Computed values

crystal  space group  system  functional  plasma energy in r2SCAN, with any correction for spin-orbit coupling [eV]
Ta₅Mo₄B₂  Cmmm  spin-orbit: if heavy  the bands' velocities (r²SCAN, with PBEsol's spin-orbit correction)  5.35
La2BiTe  R-3m  spin-orbit: if heavy  the bands' velocities (r²SCAN, with PBEsol's spin-orbit correction)  3.64
MgZrSb  I4/mmm  -  the bands' velocities (r²SCAN, with PBEsol's spin-orbit correction)  4.33
LaYSbTe  R3m  spin-orbit: if heavy  the bands' velocities (r²SCAN, with PBEsol's spin-orbit correction)  4.05